{"formula": "Zn6SSe4Te", "sg": "P3m1", "xc": "PBEsol+D3", "remark": "doubtful: it includes the strain energy of another functional's geometry", "formation energy [eV/atom]": -0.61}
{"formula": "HfAl3C2N2", "sg": "#12", "xc": "MS-PBEl", "remark": "doubtful: it includes the strain energy of another functional's geometry", "formation energy [eV/atom]": -0.40}